crystal; space group; method; theoretical band-gap energy [eV]
AlCs2F6Li; Fm-3m; HSE06 hybrid DFT; 9.30
calcium metagermanate; R-3c; HSE06 hybrid DFT; 3.74